When neutral antisite Se on the S sublattice (Se_S) in rhombohedral Mg₂SSe (R3̄m) (28-atom simulation cell, with respect to the elemental phases) is calculated with DFT (r2SCAN) (remark: doubtful: it includes the strain energy of another functional's geometry), the defect formation energy is 0.4 eV.
We ran DFT-PBEsol on a neutral Mo-on-Al antisite in Ti2MoAl (Fm-3m) (32-atom cell, from the pure elements) and found that its defect formation energy is 0.6 eV.
We ran DFT-PBEsol on a neutral Si vacancy defect (Vac_Si) (site 9 of 11) in monoclinic GeSi₁₁ (Cm) (36-site supercell, μ_Ge at the Ge-rich limit) (remark: doubtful) and found that its defect formation energy is 2.9 eV.
When neutral antisite Nb on the Zr sublattice (Nb_Zr) in orthorhombic HfNbZr₂O₈ (Fmm2) (24-atom simulation cell, with respect to the elemental phases) is calculated with DFT-PBEsol, the defect formation energy is 3.2 eV.
We ran DFT-PBE on a neutral O vacancy defect (Vac_O) in rhombohedral Al₂O₃ (R3̄) (40-site supercell, μ_O at the O-rich limit) (remark: doubtful: it includes the strain energy of another functional's geometry) and found that its defect formation energy is 6.6 eV.
When a neutral Sn interstitial in SnO2 (Pbca) (48-atom cell, Sn-rich) is calculated with SevenNet-0+D3(BJ) (machine-learned potential), the defect formation energy is 3.8 eV.
We ran rSCAN on a neutral Ga vacancy defect (Vac_Ga) (next to 3 As and 1 P) in CuPt-ordered Ga₂PAs (R3m) (28-atom simulation cell, with respect to the elemental phases) (remark: doubtful: it includes the strain energy of another functional's geometry) and found that its defect formation energy is 4.2 eV.
When neutral antisite As on the Sb sublattice (As_Sb) (site 2 of 5) in rhombohedral InGa₆As₂Sb₅ (R3m) (42-atom simulation cell, with respect to the elemental phases) is calculated with PET-MAD-S 1.6 (machine-learned potential), the defect formation energy is -0.3 eV.